First-principles data

## missing oxygen atom in the amorphous InGaZnO<sub>4</sub> network, mean over samples
DFT (r2SCAN) results
remark: a learned potential made the glass; not checked against measurements; the RPA puts such levels lower in energy
(+2/0) charge transition level below the conduction band minimum, between the most stable site of each charge state: -0.42 eV

## N on O's site in amorphous In-Ga-Zn oxide (In:Ga:Zn = 3:2:1), at an O site originally bonded to Ga at 1.88 Å, Ga at 1.89 Å, In at 2.25 Å, In at 2.29 Å
hybrid DFT (HSE06) results
remark: a learned potential made the glass; not checked against measurements, and a related check on crystals missed; the RPA puts such levels lower in energy; one site in one model
trap depth E<sub>c</sub> − E<sub>t</sub> (1+/1-): 0.82 eV

## self-trapped holes (a peroxide at charge +2) in amorphous In-Zn oxide (In:Zn = 2:1), mean over sites at the top of the valence band
HISS results
remark: a learned potential made the glass; not checked against measurements, and a related check on crystals missed
trap depth E<sub>c</sub> − E<sub>t</sub> (2+/0): 1.55 eV
trap level E<sub>t</sub> − E<sub>v</sub> (2+/0): 1.24 eV

## N on O's site in amorphous In-Ga-Zn oxide (In:Ga:Zn = 4:1:1), at an O site originally bonded to Zn at 2.02 Å, In at 2.16 Å, In at 2.16 Å, In at 2.39 Å
DFT (r2SCAN) results
remark: a learned potential made the glass; not checked against measurements, and a related check on crystals missed; the RPA puts such levels lower in energy; one site in one model
trap depth E<sub>c</sub> − E<sub>t</sub> (1+/1-): 0.52 eV

## Cl on O's site in amorphous In-Ga-Zn oxide (In:Ga:Zn = 2:1:2), at an O site originally bonded to Ga at 1.80 Å, Zn at 1.96 Å, In at 2.10 Å
HISS results
remark: a learned potential made the glass; not checked against measurements; one site in one model
trap depth E<sub>c</sub> − E<sub>t</sub> (1+/1-): -1.66 eV

## an O vacancy in amorphous In-Ga-Zn oxide (In:Ga:Zn = 1:4:1), 174-atom sample no. 6
hybrid DFT (HSE06) results
remark: a learned potential made the glass; not checked against measurements; the RPA puts such levels lower in energy
(+2/0) charge transition level below the conduction band minimum, between the most stable site of each charge state: 0.28 eV

## interstitial O<sub>2</sub> molecule in amorphous In-Ga-Zn oxide (In:Ga:Zn = 2:1:1), site: beside a void, species at charge 0: triplet O<sub>2</sub>, metal bonds: Zn at 2.43 Å for one O, none for the other O
DFT (r2SCAN) results
remark: a learned potential made the glass; not checked against measurements, and a related check on crystals missed; one site in one model
trap depth E<sub>c</sub> − E<sub>t</sub> (0/2-): 0.34 eV

## N on O's site in amorphous In-Ga oxide (In:Ga = 3:1), at an O site originally bonded to In at 2.06 Å, In at 2.07 Å, In at 2.10 Å
HSE06 (relaxed in HSE06) results
remark: a learned potential made the glass; not checked against measurements, and a related check on crystals missed; one site in one model
trap depth E<sub>c</sub> − E<sub>t</sub> (1+/0): 0.47 eV
trap depth E<sub>c</sub> − E<sub>t</sub> (0/1-): -0.23 eV
trap level E<sub>t</sub> − E<sub>v</sub> (1+/1-): 2.18 eV
trap level E<sub>t</sub> − E<sub>v</sub> (1+/0): 1.83 eV
trap level E<sub>t</sub> − E<sub>v</sub> (0/1-): 2.53 eV

## O_i in a-In-Zn-O (In:Zn = 1:1), at a site where it rests at charge 0 as a peroxide ion, with O bonded to Zn at 1.94 Å, In at 2.22 Å, Zn at 2.38 Å, and O bonded to Zn at 1.95 Å, In at 2.28 Å, Zn at 2.47 Å
DFT (r2SCAN) results
remark: a learned potential made the glass; not checked against measurements, and a related check on crystals missed; a single hole may be bound too weakly; one site in one model
trap depth E<sub>c</sub> − E<sub>t</sub> (0/1-): 0.36 eV
trap depth E<sub>c</sub> − E<sub>t</sub> (1-/2-): 0.41 eV
trap level E<sub>t</sub> − E<sub>v</sub> (0/1-): 0.53 eV
trap level E<sub>t</sub> − E<sub>v</sub> (1-/2-): 0.48 eV

## V_O defect in amorphous In-Ga oxide, In/Ga = 1/1, 180-atom cell, configuration 5
DD-PBE0 results
remark: a learned potential made the glass; not checked against measurements
(+2/0) charge transition level below the conduction band minimum, between the most stable site of each charge state: 0.18 eV

## Cl_O defect in a-In-Ga-Zn-O with a cation ratio of In:Ga:Zn = 2:3:1, on a host O site, original nearest neighbours Ga (1.87 Å), Ga (2.04 Å), In (2.26 Å) and In (2.41 Å)
HSE06 (relaxed in HSE06) results
remark: a learned potential made the glass; not checked against measurements; one site in one model; may include the glass's own relaxation
trap depth E<sub>c</sub> − E<sub>t</sub> (1+/1-): -0.77 eV

## missing oxygen atom in amorphous In-Ga-Zn oxide with In, Ga and Zn in the atomic ratio 5:1:6, 162-atom cell, configuration 6
HISS results
remark: a learned potential made the glass; not checked against measurements
(+2/0) charge transition level below the conduction band minimum, between the most stable site of each charge state: 0.09 eV

## Cl adatom on free-standing monolayer h-BN
hybrid DFT (HSE06) results
remark: the conduction band edge is a weakly bound state; such values missed their lab check
trap depth E<sub>c</sub> − E<sub>t</sub> (1+/0): 5.93 eV
trap depth E<sub>c</sub> − E<sub>t</sub> (0/1-): 3.46 eV

## H_i in a-In-Zn-O (In:Zn = 1:3), 153-atom cell, configuration 1
HISS results
remark: a learned potential made the glass; not checked against measurements
(+1/-1) CTL below the CBM (minimum-energy site for each charge, hydridic H only at -1): -0.77 eV
(+1/-1) charge transition level below the conduction band minimum, between the most stable site of each charge state: -0.27 eV

## substitutional N on the O site in amorphous Ga-Zn-O (Ga:Zn = 5:1), Ga–O bond distances of 1.84, 1.92 and 1.96 Å at this oxygen site before the defect is introduced
HISS results
remark: a learned potential made the glass; not checked against measurements, and a related check on crystals missed; a single hole may be bound too weakly; one site in one model
trap depth E<sub>c</sub> − E<sub>t</sub> (1+/0): 2.49 eV
trap depth E<sub>c</sub> − E<sub>t</sub> (0/1-): 1.60 eV
trap level E<sub>t</sub> − E<sub>v</sub> (1+/0): 2.15 eV
trap level E<sub>t</sub> − E<sub>v</sub> (0/1-): 3.03 eV

## missing oxygen atom in amorphous In-Ga-Zn oxide with In, Ga and Zn in the atomic ratio 1:3:2, 168-atom cell, configuration 5
DFT (r2SCAN) results
remark: a learned potential made the glass; not checked against measurements; the RPA puts such levels lower in energy
(+2/0) charge transition level below the conduction band minimum, between the most stable site of each charge state: -0.06 eV